With r2SCAN, we obtain for La4Pd3Au5 (Pm) an elastic shear modulus of 20.4 GPa, an elastic modulus (E) of 56.7 GPa, a lateral contraction ratio ν of 0.39, a mass per unit volume of 11.2 g/cm³, an incompressibility K of 84.0 GPa and an AU of 1.3.
With r2SCAN, we obtain for Hf2TiSi2 (P4/mbm) an elastic shear modulus of 108 GPa, an elastic modulus (E) of 261 GPa, a lateral contraction ratio ν of 0.21, a mass per unit volume of 8.92 g/cm³, an incompressibility K of 151 GPa and an AU of 0.25.
Calculations on CaYMn2O6 (Pmn21) with r2SCAN+U yield an elastic shear modulus of 78.2 GPa, an elastic modulus (E) of 206 GPa, a lateral contraction ratio ν of 0.32, a mass per unit volume of 5.15 g/cm³, an incompressibility K of 187 GPa and an AU of 0.40.
Calculations on Y3Ge2Si2 (C2/m) with r2SCAN yield an elastic shear modulus of 50.4 GPa, an elastic modulus (E) of 127 GPa, a lateral contraction ratio ν of 0.25, a mass per unit volume of 5.23 g/cm³, an incompressibility K of 83.1 GPa and an AU of 0.90.
With r2SCAN, we obtain for YbMgGa4 (P-6m2) an elastic shear modulus of 39.8 GPa, an elastic modulus (E) of 99.3 GPa, a lateral contraction ratio ν of 0.25, a mass per unit volume of 6.96 g/cm³, an incompressibility K of 64.4 GPa and an AU of 0.39.
With r2SCAN, we obtain for WFeSi (F-43m) an elastic shear modulus of 136 GPa, an elastic modulus (E) of 347 GPa, a lateral contraction ratio ν of 0.27, a mass per unit volume of 10.6 g/cm³, an incompressibility K of 251 GPa and an AU of 0.01.
Calculations on CaPd4Cu2 (I4/mmm) with r2SCAN yield an elastic shear modulus of 31.7 GPa, an elastic modulus (E) of 87.8 GPa, a lateral contraction ratio ν of 0.39, a mass per unit volume of 8.89 g/cm³, an incompressibility K of 128 GPa and an AU of 1.3.
Calculations on FeRh6Zn (P4/mmm) with r2SCAN yield an elastic shear modulus of 93.3 GPa, an elastic modulus (E) of 247 GPa, a lateral contraction ratio ν of 0.33, a mass per unit volume of 11.3 g/cm³, an incompressibility K of 237 GPa and an AU of 1.3.
Calculations on Ti2VPtC (P4/mmm) with r2SCAN yield an elastic shear modulus of 109 GPa, an elastic modulus (E) of 276 GPa, a lateral contraction ratio ν of 0.27, a mass per unit volume of 8.63 g/cm³, an incompressibility K of 203 GPa and an AU of 0.50.
With r2SCAN, we obtain for MgAgAu2Zn2 (P-3m1) an elastic shear modulus of 35.9 GPa, an elastic modulus (E) of 96.5 GPa, a lateral contraction ratio ν of 0.34, a mass per unit volume of 11.1 g/cm³, an incompressibility K of 101 GPa and an AU of 0.30.
With r2SCAN, we obtain for YbCdPb (P-62m) an elastic shear modulus of 22.4 GPa, an elastic modulus (E) of 58.1 GPa, a lateral contraction ratio ν of 0.30, a mass per unit volume of 10.1 g/cm³, an incompressibility K of 47.8 GPa and an AU of 0.22.
With r2SCAN, we obtain for ScHfZr6 (Amm2) an elastic shear modulus of 47.5 GPa, an elastic modulus (E) of 122 GPa, a lateral contraction ratio ν of 0.28, a mass per unit volume of 6.84 g/cm³, an incompressibility K of 91.6 GPa and an AU of 0.07.